formula; space group; system; method; remark; result; experimental value
Cu3VS3Se; R3m; -; r²SCANh; -; "calculated widest gap near the Fermi level 1.762 eV; calculated gap between filled and empty levels 1.762 eV"; -
WTa2B6; R-3m, #166; -; DFT-r2SCAN; -; formation energy -0.45 eV per atom; -
AlIn2BSb4; P1, #1; neutral In monovacancy (site 1 of 2), 32-site supercell; HISS; -; density of states within about 0.4 eV of the Fermi level 0.178 states/eV per atom; -
cubic Sn3Y; -; (111) face, slab thickness = 8.0 Å; DFT (LDA); doubtful; density of states within about 0.2 eV of the Fermi level 0.360 states/eV per atom; -
Sc3Ni2Ga; P4/mmm; (110) surface, 11.2 Å film; HISS; doubtful: it includes the strain energy of another functional's geometry; surface energy 1.37 J/m²; -
PdAu3Ag5Sn3; P3m1; neutral Pd vacancy, 48-atom cell, from the pure elements; SevenNet-l3i5 (machine-learned potential); -; formation energy 0.81 eV; -
Sc2AsS; R-3m, #166; Sc-site La, 1 in every 14 substituted; r²SCAN+SOC; -; substitution energy 0.19 eV; -
stannous sulfide (SnS); I4/m, #87; -; DFT-r2SCAN; -; formation energy -0.43 eV per atom; SnS (Pnma): formation enthalpy = -100 kJ/mol (298 K)